At the r2SCAN+rVV10 level, the (0001) surface of Li3Tm4Te8 [P-3m1] shows an electron work function of 4.32 eV.
According to r2SCAN, the (105) surface of TbMn2Si2 [I4/mmm] has an electron work function of 3.64 eV.
At the r2SCAN+rVV10 level, the (113) surface of Co4Be3Ge [P4/mmm] (no spin) shows an electron work function of 4.83 eV.
At the r2SCAN level, the (101) face of orthorhombic HfAs2 (hafnium diarsenide) [Pnma] shows an electron work function of 4.13 eV.